hafnium zirconium sulfide HfZr2S6 (P-31m, trigonal), free-standing 2D crystal, 3-layer by HLE17 => ionization potential (IP) 8.10 eV
rubidium cobalt hydride Rb3CoH6 (Fm-3m, cubic), (110) surface, 11.9 Å slab by PBEsol => ionization potential (IP) 2.45 eV
UO2F2, free-standing 2D crystal by HISS => ionization potential (IP) 11.32 eV
HgZn4S2Te3 (Cm, monoclinic), (010) surface, 6.2 Å slab by r2SCAN => ionization potential (IP) 5.61 eV
H2MnOCl2 (Pnma, orthorhombic), (100) surface, 4.4 Å slab by PBEsol => ionization potential (IP) 5.20 eV
K2MgH4 (I4/mmm), (001) surface, 6.7 Å film by HSEsol => ionization potential (IP) 4.14 eV
Ba2Si (Pnma), (010) surface, 13.2 Å film by TASK => ionization potential (IP) 1.75 eV
YScCSe (P6_3mc, hexagonal), (11-20) surface, 3.6 Å slab by PBEsol => ionization potential (IP) 3.85 eV
KSnFBr2 (P2_1/m, monoclinic), free-standing 2D crystal, 2-layer by vdW-DF2 => ionization potential (IP) 6.21 eV
ZnInAsTe (R3m, rhombohedral), (11-20) surface, 4.3 Å slab by LDA => ionization potential (IP) 5.38 eV
In3GaSe3S (Pm, monoclinic), free-standing 2D crystal, 2-layer by LDA (remark: doubtful) => ionization potential (IP) 5.65 eV
molybdenum telluride MoTe2 (P-6m2, hexagonal), free-standing 2D crystal, thickness 1 layer by LAK => ionization potential (IP) 4.89 eV [experiment: MoTe2 (P63/mmc): ionisation energy 4.9 eV ((0001) face, photoemission)]
rubidium telluride Rb2Te5 (C2/m, monoclinic), (001) surface, 10.2 Å slab by HSE06 => ionization potential (IP) 3.68 eV
K2MgGeSe4 (I-42m, tetragonal), (100) surface, 11.9 Å slab by TM => ionization potential (IP) 5.82 eV
β-SrHN, (010) surface, 3.9 Å slab by vdW-DF-cx => ionization potential (IP) 3.16 eV
InSbTe3 (Pnma, orthorhombic), free-standing 2D crystal, 3-layer by r2SCAN+D3(BJ) => ionization potential (IP) 5.08 eV